According to GGA-PBE, WTiSi2 [No. 6] has an electronic density of states near the Fermi level (within about 0.4 eV) of 0.557 states/eV per atom. According to GGA-PBEsol, a free-standing 2D crystal of CaH2O2 (in-plane strain: -3%, biaxial) has a strain energy of 8.648 meV per atom and an average in-plane stress (tensile positive) of -2.109 N/m. At the GGA-PBEsol level, ScBa2Cu3O7 [Pmmm] (at 2 GPa) shows a volume per atom of 12 Å³ per atom. At the HSE level, Cd5ZnS6 [No. 156] (biaxially strained by +1% in the (0001) plane, cell otherwise fixed) shows a calculated direct gap Eg,dir of 2.325 eV. According to GGA-PBE, Cd5Se2Te3 [No. 160] has a volume per atom of 34 Å³ per atom. At the GGA-PBE level, Cd6SeSTe4 [No. 143] (-1.2% strain applied along the [1-100] axis) shows a me* of 0.06 m_0. At the PET-OMAD-S+D3(BJ) (machine-learned potential) level, HfZr3O8 [No. 25] (+1.2% strain applied along the [001] axis) shows a volume per atom of 11 Å³ per atom. According to GGA-PBEsol, rock-salt TaC [Fm-3m] has an enthalpy of formation of -0.7 eV/atom. In the lab, it shows a formation enthalpy of -144.8 kJ/mol (face-centred cubic). According to GGA-PBEsol, a free-standing 2D crystal of TaReS4 has a calculated direct gap Eg,dir of 1.578 eV. According to GGA-PBEsol, TaNbBi2O10 [No. 6] has a volume per atom of 15 Å³ per atom. At the GGA-PBE level, In2AlN3 [No. 156] ((0001) plane strained biaxially by -2%) (remark: doubtful: the gap is so narrow that the bands may be inverted) shows a me* of 0.06 m_0. At the PBE+U level, tetragonal spinel CoV2O4 shows an enthalpy of formation of -2.2 eV/atom. At the LDA level, Pb4SnS3Te2 [No. 107] (+1% strain applied along the [110] axis) shows a unit-cell parameter a of 4.322 angstrom, a c of 30.13 angstrom, a ρ of 7.663 g/cm3, an average nearest-neighbor distance ⟨dNN⟩ of 2.886 angstrom, a minimum distance from Pb to its nearest neighbors of 2.831 angstrom and a largest Pb–ligand distance in the first coordination shell of 3.357 angstrom. At the AM05 level, AlIn5P6 [No. 8] shows a me* of 0.07 m_0. According to GGA-PBEsol, Sr2ZrTiO6 [No. 87] (at 6 GPa) has a volume per atom of 12 Å³ per atom. At the LDA level, GaAlWO6 [No. 113] (remark: doubtful: it includes the strain energy of another functional's geometry) shows an enthalpy of formation of -2.7 eV/atom. At the MACE-MPA-0+D3(BJ) (machine-learned potential) level, Y2GeSiO7 [No. 8] shows a minimum optical phonon frequency ω_min at the Γ point (imaginary modes negative) of 95.62 cm-1. According to r²SCAN, SrBaHf2O6 [No. 65] (keeping the SrBaTi2O6 lattice) has a harmonic mean of the directional hole effective masses of 0.570 m_0. At the LDA level, CoFe3 [No. 123] (biaxially strained by +1.5% in the (001) plane, cell otherwise fixed) shows a net spin moment of 2.3 μB/atom. When unstrained CoFe3 (phase not stated) is measured, the saturation moment per atom is 2.5 μB (approximate peak value of Fe-Co alloys near this composition). According to PW91, hcp Fe [P63/mmc] has an electronic density of states near the Fermi level (within about 0.2 eV) of 1.191 states/eV per atom and a mean Fermi velocity ⟨vF⟩ of 3.787 10⁵ m/s. At the PBE+D3 level, SiS2 [P21/c] (remark: doubtful: it includes the strain energy of another functional's geometry) shows a relative energy vs. the Ibam polymorph of 0.980 meV per atom. At the WC level, SrBaZr2O6 [No. 25] (remark: doubtful: it includes the strain energy of another functional's geometry) shows an enthalpy of formation of -3.4 eV/atom. At the PW91 level, Zn6SSe3Te2 [No. 156] (at 4.5 GPa) shows a harmonic mean of the directional hole effective masses of 0.245 m_0. At the r²SCAN level, yttrium indium oxide (YInO3) [No. 155] shows an enthalpy of formation of -2.8 eV/atom. According to HSE06@PBE, MgZn2S2Se [No. 156] has a calculated direct gap Eg,dir of 2.660 eV. According to r2SCAN+rVV10, YSc2In2N5 [No. 65] (remark: doubtful: it includes the strain energy of another functional's geometry) has a total energy with respect to the I4mm-ordered phase of 3.265 meV per atom. According to SevenNet-l3i5 (machine-learned potential), Tl12NFBr8 [P4/m] has an enthalpy of formation of -0.8 eV/atom. According to LDA, CuPt-ordered GaAlAs2 [No. 160] (at 2 GPa) (remark: without LO-TO splitting) has a maximum zone-center phonon frequency (no LO-TO splitting) of 376 cm-1. At the GGA-PBE level, RuIrNiCu [No. 25] (-1% strain applied along the [100] axis) (remark: doubtful) shows a uniaxial stress (+ tensile, − compressive) of -3.668 GPa. At the LDA level, Cd4Se3Te [No. 8] shows a unit-cell parameter a of 16.02 angstrom, a length of lattice vector b of 4.335 angstrom, a c of 7.485 angstrom, a ρ of 5.884 g/cm3, an average nearest-neighbor distance ⟨dNN⟩ of 2.632 angstrom and a conventional unit cell angle β of 117.8 °. At the GGA-PBEsol level, ScInN2 [R-3m] shows a bulk modulus B of 196 GPa. At the SevenNet-0 (machine-learned potential) level, RuPtO4 [No. 65] shows a minimum optical phonon frequency ω_min at the Γ point (imaginary modes negative) of 110.2 cm-1.